Calculations on the reaction AlH3(N(CH3)3)* → AlH3* + N(CH3)3* on Ir(111) precovered with 3.1 acac per nm² (1.61 nm² cell, acac: acetylacetonate) with r2SCAN+rVV10//rev-vdW-DF2 (remark: the same calculation in rev-vdW-DF2 missed its lab check on clean surfaces' barriers; the layer has a lower arrangement that the search missed; the barrier may be far too high, as the path may not begin at the reactant's lowest pose; the layer rearranges into a higher form than its reference, and a lower one may exist; the search may have missed a lower arrangement of the layer; any barrier to entering the layer is left out; only an estimate, as no saddle converged) yield an energy of the transition state relative to the gas-phase reactant of -2.36 eV.